Computed values

NdCrB4 (Cmmm), temperature: 300 by Boltzmann equation in the hybrid HSE06 → mean width of the phonons, as a share of their frequency, at 300 K by the Boltzmann equation in HSE06 0.38 %, share of the lattice thermal conductivity that is tunnelling between modes at 300 K by the Boltzmann equation in HSE06 0.48 %
MgVO2 (P4/mmm), temperature: 300 by Boltzmann equation in the hybrid HSE06 → mean width of the phonons, as a share of their frequency, at 300 K by the Boltzmann equation in HSE06 0.90 %, share of the lattice thermal conductivity that is tunnelling between modes at 300 K by the Boltzmann equation in HSE06 0.00 %
TlGaAl2S5 (Pna2_1), temperature: 300 by Boltzmann equation in the hybrid HSE06 → mean width of the phonons, as a share of their frequency, at 300 K by the Boltzmann equation in HSE06 8.40 %
T′-lanthanum cuprate (I4/mmm), temperature: 300 by Boltzmann equation in the hybrid HSE06 → mean width of the phonons, as a share of their frequency, at 300 K by the Boltzmann equation in HSE06 2.62 %, share of the lattice thermal conductivity that is tunnelling between modes at 300 K by the Boltzmann equation in HSE06 4.49 %
Cs2I4O11 (P2_1), temperature: 300 by Boltzmann equation in the hybrid HSE06 → mean width of the phonons, as a share of their frequency, at 300 K by the Boltzmann equation in HSE06 8.68 %
K3NaNi2O4 (C2/m), temperature: 300 by Boltzmann equation in the hybrid HSE06 → mean width of the phonons, as a share of their frequency, at 300 K by the Boltzmann equation in HSE06 33.78 %
BaPbF6 (barium hexafluoroplumbate) (R-3), temperature: 300 by Boltzmann equation in the hybrid HSE06 → mean width of the phonons, as a share of their frequency, at 300 K by the Boltzmann equation in HSE06 10.26 %
MgSnVO3F3 (P21), temperature: 300 by Boltzmann equation in the hybrid HSE06 → mean width of the phonons, as a share of their frequency, at 300 K by the Boltzmann equation in HSE06 1.40 %, share of the lattice thermal conductivity that is tunnelling between modes at 300 K by the Boltzmann equation in HSE06 5.74 %
ZnNi9O10 (P-1) by Boltzmann equation in the hybrid HSE06 → mean width of the phonons, as a share of their frequency, at 300 K by the Boltzmann equation in HSE06 1.96 %
CuMg5O6 (C2/m) by Boltzmann equation in the hybrid HSE06 → mean width of the phonons, as a share of their frequency, at 300 K by the Boltzmann equation in HSE06 1.44 %
Tl2TiO3 (Pnma), temperature: 300 by Boltzmann equation in the hybrid HSE06 → mean width of the phonons, as a share of their frequency, at 300 K by the Boltzmann equation in HSE06 11.12 %
CrTaO4 (chromium tantalate) (P2/m), temperature: 300 by Boltzmann equation in the hybrid HSE06 → mean width of the phonons, as a share of their frequency, at 300 K by the Boltzmann equation in HSE06 1.70 %, share of the lattice thermal conductivity that is tunnelling between modes at 300 K by the Boltzmann equation in HSE06 3.00 %